{"formula": "ZnInAlO4", "sg": "No. 74", "xc": "GGA-PBE", "energy of formation [eV per atom]": -2.01}
{"formula": "BiSb3Se6", "case": "two-dimensional (2D) nanosheet", "xc": "GGA-PBEsol", "energy of formation [eV per atom]": -0.27}
{"formula": "Mo6C5", "sg": "No. 12", "xc": "PET-OMAD-S (machine-learned potential)", "energy of formation [eV per atom]": -0.06}
{"formula": "elpasolite-type Cs2AgInF6", "xc": "PET-MAD-S 1.6 (machine-learned potential)", "energy of formation [eV per atom]": -2.66}
{"formula": "D022 NbPd3", "sg": "No. 139", "xc": "GGA-PBE", "energy of formation [eV per atom]": -0.43}
{"formula": "Sn2Si3C2Ge3", "sg": "No. 160", "xc": "r²SCAN", "remark": "doubtful: it includes the strain energy of another functional's geometry", "energy of formation [eV per atom]": 0.48}
{"formula": "WMoSe3Te", "sg": "No. 31", "case": "two-dimensional (2D) nanosheet, 1L", "xc": "PBE+D3(BJ)", "energy of formation [eV per atom]": -0.39}
{"formula": "MoSiC2", "sg": "No. 115", "xc": "PET-OMAD-S (machine-learned potential)", "energy of formation [eV per atom]": 0.36}
{"formula": "theta-Al2O3", "sg": "C2/m", "xc": "SevenNet-l3i5+D3(BJ) (machine-learned potential)", "energy of formation [eV per atom]": -3.08, "experiment": "Al2O3 (rhombohedral, R-3c): formation enthalpy -1675.7 kJ/mol, or -3.4735 eV/atom (298 K)"}
{"formula": "RuMo2IrSi8", "sg": "No. 65", "xc": "PW91", "remark": "doubtful: it includes the strain energy of another functional's geometry", "energy of formation [eV per atom]": -0.21}
{"formula": "HfTi5Cr2N8", "sg": "No. 139", "xc": "vdW-DF2", "remark": "not the ground state; doubtful: it includes the strain energy of another functional's geometry", "energy of formation [eV per atom]": -1.55}
{"formula": "In5GaTe5Se", "case": "two-dimensional (2D) nanosheet", "xc": "SCAN", "remark": "doubtful: it includes the strain energy of another functional's geometry", "energy of formation [eV per atom]": -0.40}
{"formula": "TaVSn4S2Se10", "case": "two-dimensional (2D) nanosheet", "xc": "GGA-PBEsol", "remark": "doubtful: it includes the strain energy of another functional's geometry", "energy of formation [eV per atom]": -0.44}
{"formula": "TaW3S8", "sg": "No. 8", "case": "two-dimensional (2D) nanosheet, 1L", "xc": "PET-MAD-S 1.6 (machine-learned potential)", "remark": "doubtful: it includes the strain energy of another functional's geometry", "energy of formation [eV per atom]": -1.01}
{"formula": "Y2Sc2AlInN6", "sg": "C2", "xc": "optB88-vdW", "remark": "doubtful: it includes the strain energy of another functional's geometry", "energy of formation [eV per atom]": -1.49}
{"formula": "HfZrS3O", "sg": "No. 38", "xc": "GGA-PBE", "energy of formation [eV per atom]": -1.90}
{"formula": "Li2AuP", "sg": "P63/mmc", "xc": "r²SCAN+SOC", "energy of formation [eV per atom]": -0.66}
{"formula": "GeSi2O6", "sg": "C222", "xc": "MACE-MPA-0 (machine-learned potential)", "energy of formation [eV per atom]": -2.55}
{"formula": "ordered GeSe0.5Te0.5", "sg": "No. 11", "xc": "LDA", "energy of formation [eV per atom]": -0.11}
{"formula": "CoNi3Si4", "sg": "No. 6", "xc": "PET-OMat-S (machine-learned potential)", "energy of formation [eV per atom]": -0.50}
{"formula": "LiAgTaNbTe6", "sg": "No. 8", "xc": "PET-OMat-S (machine-learned potential)", "energy of formation [eV per atom]": -0.37}
{"formula": "τ-Ni23B6", "xc": "GGA-PBE", "energy of formation [eV per atom]": -0.19}
{"formula": "Zr2VN3", "sg": "No. 164", "xc": "GGA-PBEsol", "remark": "doubtful: it includes the strain energy of another functional's geometry", "energy of formation [eV per atom]": -1.63}
{"formula": "FeCo2Pd3", "sg": "No. 8", "xc": "SevenNet-0 (machine-learned potential)", "remark": "doubtful: it relaxed to a cell whose proportions differ from the given one's by over 8%", "energy of formation [eV per atom]": 0.05}